DD-r2SCANH with spin-orbit coupling run on N2SnSr [R-3m] finished: calculated VBM–CBM gap = 2.54 eV
DFT-r2SCAN run on Co2Ga5Y [P4/mmm] finished: average volume per atom = 15.4 Å³ per atom
DFT-r2SCAN run on B4Re4Y [P42/nmc] finished: crystal density = 13.34 g/cm³, E_hull (compound itself excluded from the hull) = 238 meV per atom, E_coh = 6.78 eV/atom, total density of states (TDOS) at E_F = 0.62 per eV per atom
DFT-HSE06 run on LiLaTeF2 [R3m] finished: net spin moment = 0.00 μB per atom
DFT-r2SCAN run on FeI2Te3 [Cmcm] finished: average volume per atom = 41.4 Å³ per atom
DFT-r2SCAN run on Cs2AgMnCl5 [Pmn21] finished: calculated direct band gap = 2.71 eV
DFT-r2SCAN run on AgCaFSn [P4/nmm], non-spin-polarized finished: crystal density = 5.73 g/cm³, E_coh = 3.96 eV/atom, total density of states (TDOS) at E_F = 0.198 per eV per atom
r2SCAN+rVV10 run on tetragonal iron(II) sulfide finished: net spin moment = 0.00 μB per atom
HSEsol run on AsBeNa [F-43m] finished: net spin moment = 0.00 μB per atom
DFT-r2SCAN run on Ba2CaLu2O6 [I4/mmm] finished: calculated direct band gap = 3.15 eV
DFT-r2SCAN run on CsReBr4 [P4/mmm] finished: maximum magnetic moment on an individual atom = 0.69 μB, μ_0M_s = 0.00 T, min(E_non-FM) − E_FM = -134 meV per magnetic atom
DFT-r2SCAN run on Cs2O9Os2 [P1] finished: average volume per atom = 19.5 Å³ per atom